With HISS, we obtain for V_O–Se complex near the a-Al$_{2}$O$_{3}$/a-InGaZnO$_{4}$ interface (within non-crystalline InGaZnO$_{4}$, 0.2 Å from interface no. 1) (remark: one site in one model; a metastable level in HSE06; the passivant doesn't stay bonded at the defect; includes a wider rearrangement of the stack; its depth differs with its charge; the same calculation in HSE06 missed its lab check) a trap energy E$_{T}$ − E$_{V}$ for the +5/+4 transition, with respect to the a-InGaZnO$_{4}$ valence band of 1.25 eV. Calculations on C on O's site near the interface of amorphous SiO2 on amorphous InGaZnO4 (2.5 Å into the amorphous InGaZnO4 from interface 2) with TASK (remark: one site in one model; a metastable level in HSE06; the glass itself may hold the carrier; includes a wider rearrangement of the stack; its depth differs with its charge; the same calculation in HSE06 missed its lab check) yield a trap energy E$_{T}$ − E$_{V}$ for the +1/0 transition, with respect to the a-InGaZnO$_{4}$ valence band of 0.57 eV, a trap energy E$_{T}$ − E$_{V}$ for the 0/-1 transition, with respect to the a-InGaZnO$_{4}$ valence band of 1.58 eV and a trap energy E$_{T}$ − E$_{V}$ for the -1/-2 transition, with respect to the a-InGaZnO$_{4}$ valence band of 0.95 eV.